Computed values

Sn$_{5}$Te$_{7}$ (P-3m1) | r2SCAN+rVV10 | density of electronic states g(E) within roughly 0.4 eV on either side of the Fermi level: 0.487 states/eV per atom
Nb$_{2}$WSi$_{2}$ (P4/mbm), (101) slab, t$_{film}$ = 9.3 Å | HSE06 | workfunction: 3.96 eV
Ca3Mg2Ga (C2/m), Li substituting for Ga, 1 in 6 | LDA (remark: doubtful: it includes the strain energy of another functional's geometry) | substitution energy E$_{sub}$: 1.04 eV
VPdAu (I4mm), (110) slab, t$_{film}$ = 9.7 Å | PBEsol | density of electronic states g(E) within roughly 0.2 eV on either side of the Fermi level: 0.990 states/eV per atom
Ga$_{2}$NP (Cm), neutral Li interstitial defect (Li$_\text{i}$), 24-atom host supercell, chemical potentials taken from the elemental phases | LDA (remark: doubtful: it includes the strain energy of another functional's geometry) | defect formation energy: 0.14 eV
wolframite indium orthotantalate, (001) slab, t$_{film}$ = 7.8 Å | LDA | electron affinity: 4.36 eV
SnSb3 (R-3m), (10-11) surface, 12.3 Å film | PBEsol | workfunction: 4.25 eV
Sr$_{2}$ZrSnO$_{6}$ (P2$_{1}$/c) | r2SCAN+D3(BJ)-ATM | ΔH$_{f}$: -3.10 eV atom⁻¹